Computed values

Formula	Symmetry	System	Method	Remark	Result
Re2P	Pnma	r2SCAN structure, axes b < a < c	DFT (PBEsol)	-	mean Fermi velocity vF 4.89 ×10⁵ m/s
glassy In2O3	-	O atom (bonded to 4 In at 2.12 to 2.28 Å), pristine, quenched model 4	r2SCAN with semicore states	such values missed their lab check; a learned potential made the glass	¹⁷O QCC (C_Q) -3.12 MHz